Calculated properties

Q: What does r2SCAN on HSE06 geometries give for a Si$_\text{Al}$-v$_\text{O}$ pair in α-Al$_2$O$_3$ (charge -2, spin 1/2, about C1 symmetry, nucleus: O with 4 Al at 1.85 to 1.97 Å, 2.96 Å from the atom with the most spin)?
A: The C$_Q$(¹⁷O) is 1.80 MHz and the spin density integrated over the atom's Voronoi cell is 0.035 electrons.

Q: What does r2SCAN on HSE06 geometries give for a v$_\text{Si}$-H$_\text{i}$ pair in alpha-quartz O$_2$Si [P3$_2$21] (charge +1, spin 1, about C1 symmetry, nucleus: O with 1 O at 1.21 Å, part of the defect, 1.21 Å from the atom with the most spin)?
A: The C$_Q$(¹⁷O) is -8.84 MHz and the spin density integrated over the atom's Voronoi cell is 0.959 electrons.

Q: What does DD-PBE0 on HSE06 geometries give for a v$_\text{O}$-H$_\text{i}$ pair in monoclinic HfO$_2$ (charge -2, spin 1/2, on the O site with 4 Hf at a mean 2.20 Å, about C1 symmetry, nucleus: O with 4 Hf at 2.11 to 2.27 Å, 2.27 Å from the atom with the most spin) (remark: the sign means little, as η is near 1)?
A: The C$_Q$(¹⁷O) is -0.47 MHz.

Q: What does r2SCAN on HSE06 geometries give for Si$_\text{Zr}$ in monoclinic O$_2$Zr (charge -1, spin 1/2, about C1 symmetry, nucleus: O with 3 Zr at 2.08 to 2.14 Å, 2.83 Å from the atom with the most spin)?
A: The C$_Q$(¹⁷O) is 0.84 MHz and the spin density integrated over the atom's Voronoi cell is 0.045 electrons.

Task: estimate the HSE06 result for a Hf$_\text{In}$-O$_\text{i}$ pair in indium gallium zinc oxide InGaZnO$_4$ [P2/m] (Ga and Zn ordered in rows, charge +2, spin 1/2, on the In site with 6 O at a mean 2.19 Å, about Cs symmetry, nucleus: O with 1 Zn at 2.03 Å, 1 Hf at 2.17 Å and 2 In at 2.17 to 2.19 Å, 2.67 Å from the atom with the most spin, mean of 2 alike) (remark: the sign means little, as η is near 1).
Answer: C$_Q$(¹⁷O) 0.52 MHz and EFG asymmetry (V$_{xx}$ − V$_{yy}$)/V$_{zz}$ 0.99